Simulation summary

crystal	symmetry	case	theory	remark	result
CaHfB2O6	#148	-	r2SCAN	without LO-TO splitting	ω_max(Γ) 1248 cm^-1
W3SiP2	#187	nonmagnetic calculation	r2SCAN	-	formation energy per atom -0.32 eV per atom
HgCu2Zr	#225	-	r2SCAN	-	smallest eigenvalue of the plasma frequency tensor 4.41 eV; solar absorptance αs (flat surface) 50 %; Q_LSP (−ε′/ε″) at 633 nm 0.00; power reflection coefficient at 633 nm 46 %; visible light transmittance of a 10 nm thick film 38 %
ZnMnSr2Sb2F2	#115	-	r2SCAN	-	total magnetic moment per atom 0.00 μB/atom
Al2Be3Na2F14	#2	-	r²SCAN+rVV10	-	total magnetic moment per atom 0.00 μB/atom
ReTl2NCl4	#99	-	rev-vdW-DF2	-	formation energy per atom -0.78 eV per atom
ScSCl	#59	-	r²SCAN+rVV10	-	separation ΔE between the top valence band and the next lower band at the hole band edge 0.19 eV; minimum CB to CB+1 separation ΔE_min around the CBM 0.00 eV; minimum energy spacing between the highest and second-highest valence bands near the band edge 0.14 eV; conduction-band effective mass in the lightest intralayer direction 1.22 mₑ; ratio of maximum to minimum in-plane electron effective mass 1.3
Na3As (sodium arsenide)	#194	-	r²SCAN+rVV10	-	total magnetic moment per atom 0.00 μB/atom